CoAl8 in No. 139
functional: PBEsol
electronic DOS in a window of about ±0.2 eV centered on the Fermi energy: 0.540 states/eV per atom